DFT results

| compound | space group | theory | calculated band gap [eV] |
|---|---|---|---|
| orthorhombic Cs<sub>4</sub>Mg<sub>2</sub>SnSi | Amm2 | DFT-HSE06 | 0.70 |